With LDA, we obtain for CdCoIrSi(110) in P4mm (film thickness 4.0 Å) a surface energy per unit area of 2.24 J/m2.
Calculations on C<sub>3</sub>Ta<sub>2</sub>V(010) in Immm (film thickness 6.5 Å) with PBEsol yield a surface energy per unit area of 1.70 J/m2.
With PBEsol+D3(BJ), we obtain for the (001) surface of strontianite (strontium carbonate) (film thickness 16.8 Å) (remark: doubtful: it includes the strain energy of another functional's geometry) a surface energy per unit area of 0.99 J/m2.
Calculations on ordered Mg<sub>0.75</sub>Zn<sub>0.25</sub>S(11-20) in R-3m (film thickness 3.6 Å) with PBEsol+D3 (remark: doubtful: it includes the strain energy of another functional's geometry) yield a surface energy per unit area of 0.77 J/m2.
Calculations on CGeSn<sub>2</sub>(11-20) in R3m (film thickness 5.8 Å) with PBE (remark: doubtful: it includes the strain energy of another functional's geometry) yield a surface energy per unit area of 0.27 J/m2.
Calculations on the (110) surface of ZrTiO4 in C2/m (7.3 Å film) with rigid-ion Morse (force field) yield a surface energy per unit area of 1.51 J/m2.
With PBE, we obtain for Al<sub>2</sub>InNP<sub>2</sub>(11-20) in P3m1 (film thickness 5.6 Å) a surface energy per unit area of 0.45 J/m2.
With MACE-MPA-0 (machine-learned potential), we obtain for the (0001) surface of corundum-type In2O3 in R-3c (9.8 Å film) a surface energy per unit area of 1.13 J/m2.
Calculations on S<sub>3</sub>TaTl(010) in Pnma (film thickness 5.3 Å) with PET-OMat-S (machine-learned potential) yield a surface energy per unit area of 0.27 J/m2.
With PBEsol, we obtain for the (11-20) surface of Zn2STe in R3m (6.1 Å film) a surface energy per unit area of 0.33 J/m2.
With PET-OMAD-S (machine-learned potential), we obtain for B4 magnesium oxide(10-10) (film thickness 5.7 Å) a surface energy per unit area of 1.37 J/m2. Experiment gives MgO (Fm-3m) a mean surface energy of 1 J/m² (298 K, in vacuum).
Calculations on the (110) surface of titanium disulfide (TiS<sub>2</sub>) in I-42d (film thickness 5.7 Å) with PET-MAD-S 1.6 (machine-learned potential) yield a surface energy per unit area of 0.01 J/m2.
Calculations on the Ge3SSeTe (11-20) surface in P3m1 (film thickness 7.9 Å) with LDA (remark: doubtful: it includes the strain energy of another functional's geometry) yield a surface energy per unit area of 0.41 J/m2.
Calculations on CFKO<sub>3</sub>Sr(11-20) in P-6m2 (film thickness 5.2 Å) with PBE (remark: doubtful: it includes the strain energy of another functional's geometry) yield a surface energy per unit area of 0.42 J/m2.
With PBE+D3, we obtain for the (110) surface of zinc-blende InSb in F-43m (14.1 Å film) (remark: doubtful: it includes the strain energy of another functional's geometry) a surface energy per unit area of 0.50 J/m2.
With LDA (VWN), we obtain for the (010) surface of VWSi4 in Cmmm (11.7 Å film) (remark: doubtful: it includes the strain energy of another functional's geometry) a surface energy per unit area of 2.62 J/m2.
With EAM (force field), we obtain for Ag<sub>2</sub>AlCu(100) in I-4m2 (film thickness 3.8 Å) a surface energy per unit area of 1.17 J/m2.
Calculations on ordered W<sub>0.5</sub>Mo<sub>0.5</sub>N(11-20) in P3m1 (film thickness 7.3 Å) with PBE (remark: doubtful: it includes the strain energy of another functional's geometry) yield a surface energy per unit area of 1.34 J/m2.
With r2SCAN, we obtain for the (010) surface of HfPtSi2 in Pmc21 (6.8 Å film) (remark: doubtful: it includes the strain energy of another functional's geometry) a surface energy per unit area of 2.62 J/m2.
Calculations on AsNbPTa(010) in Imm2 (film thickness 3.4 Å) with rev-vdW-DF2 (remark: doubtful: it includes the strain energy of another functional's geometry) yield a surface energy per unit area of 2.08 J/m2.
Calculations on zincblende cadmium sulphide(110) (film thickness 4.2 Å) with vdW-DF-cx (remark: doubtful: it includes the strain energy of another functional's geometry) yield a surface energy per unit area of 0.44 J/m2.
Calculations on the (001) surface of rock-salt CsBr in Fm-3m (10.8 Å film) with revPBE+D3(BJ) (remark: doubtful: it includes the strain energy of another functional's geometry) yield a surface energy per unit area of 0.16 J/m2.
With PBE, we obtain for the (100) surface of LaNiAlSb in Pmn21 (6.3 Å film) a surface energy per unit area of 0.85 J/m2.
Calculations on the (10-10) surface of hcp Ru in P63/mmc (9.3 Å film) with PW91 (remark: doubtful: it includes the strain energy of another functional's geometry) yield a surface energy per unit area of 3.11 J/m2.
Calculations on CsCl-type cobalt aluminide(110) (film thickness 6.0 Å) with PBE (remark: doubtful: it includes the strain energy of another functional's geometry) yield a surface energy per unit area of 2.20 J/m2.
With r2SCAN, we obtain for the (11-20) surface of Si3C in P3m1 (5.1 Å film) a surface energy per unit area of 1.06 J/m2.
With PBEsol, we obtain for ilmenite nickel(II) titanate(0001) (film thickness 13.6 Å) a surface energy per unit area of 1.54 J/m2.
With PBE, we obtain for the (001) surface of InTe in Fm-3m (15.7 Å film) a surface energy per unit area of 0.19 J/m2.
Calculations on B<sub>2</sub>CoFe<sub>3</sub>(110) in Fmm2 (film thickness 8.8 Å) with PET-OMat-S (machine-learned potential) yield a surface energy per unit area of 2.71 J/m2.
Calculations on C<sub>2</sub>TaTi(110) in P4/mmm (film thickness 10.9 Å) with PBE (remark: doubtful: it includes the strain energy of another functional's geometry) yield a surface energy per unit area of 1.50 J/m2.
Calculations on Si<sub>4</sub>TaTi(010) in Amm2 (film thickness 7.1 Å) with PBEsol yield a surface energy per unit area of 2.02 J/m2.
Calculations on Al<sub>3</sub>CuTi<sub>2</sub>(010) in Cm (film thickness 7.7 Å) with PBE yield a surface energy per unit area of 1.79 J/m2.